Calculated properties

According to HSE, a (112̄0)-oriented surface of trigonal RhCo₃Ni₂ [P3m1, #156] (7.6 Å thick layer) (remark: doubtful: the run may have ended in a false, metastable or unconverged electronic or spin state) has an electronic DOS in a window of about ±0.2 eV centered on the Fermi energy of 0.215 states/eV per atom, a spin polarization ratio near the Fermi energy of 23.48 % and a largest on-site spin moment of 2.243 μB. According to r²SCAN, a (100)-oriented surface of tetragonal CaCo₂B₂N [I4/mmm, #139] (3.4 Å thick layer) has an electronic DOS in a window of about ±0.2 eV centered on the Fermi energy of 0.462 states/eV per atom, a spin polarization ratio near the Fermi energy of -6.31 % and a largest on-site spin moment of 1.326 μB. According to r²SCAN, a (112̄0)-oriented surface of rhombohedral SrMg₂Pt [R3m, #160] (6.9 Å thick layer) has an electronic DOS in a window of about ±0.2 eV centered on the Fermi energy of 0.501 states/eV per atom. At the GGA-PBEsol level, a (001)-oriented surface of monoclinic La₃Pt₄Ge₂ [C2/m, #12] (16.5 Å thick layer) shows an electronic DOS in a window of about ±0.2 eV centered on the Fermi energy of 0.657 states/eV per atom. At the HSE06+D3(BJ) level, a two-dimensional (2D) nanosheet of rhombohedral NbV₃Te₈ [R3̄m, #166] (layer count 2) shows an electronic DOS in a window of about ±0.2 eV centered on the Fermi energy of 0.252 states/eV per atom, a spin polarization ratio near the Fermi energy of 21.14 % and a largest on-site spin moment of 2.102 μB. At the GGA-PBEsol level, a (010) film of V4Ni2P3 (about 10 Å thick ({10-10} on the underlying hexagonal axes), with W for the outermost V) shows an electronic DOS in a window of about ±0.2 eV centered on the Fermi energy of 0.742 states/eV per atom. At the r²SCAN level, a (101̄0)-oriented surface of hexagonal Mg₃Rh₂NiIn₃ [P6̄2m, #189] (19.6 Å thick layer) shows an electronic DOS in a window of about ±0.2 eV centered on the Fermi energy of 0.432 states/eV per atom. At the r²SCAN level, a (010)-oriented surface of orthorhombic BaIn₂Ga [Amm2, #38] (10.1 Å thick layer) (remark: doubtful) shows an electronic DOS in a window of about ±0.2 eV centered on the Fermi energy of 0.438 states/eV per atom.